hydroxylated wurtzite ZnO(0001), with 5.6 bridging OH per nm², Sn atom (in I3Sn; bonded to 3 I, and to 2 O of the surface) of the adsorbed product of the step O-H* + SnI4 → O-SnI3* + HI, coverage 0.92 per nm²
functional: HSE06 ΔSCF on r²SCAN+rVV10 geometries
remark: not checked against measurements; the slab has an unscreened polarization field; the product may have lower forms; less sure, as electrons probably drifted into a level that the hole pulls down
core-level Sn 3d5/2 binding-energy shift (relative to Sn bonded to 4 I in gaseous SnI4): -3.36 eV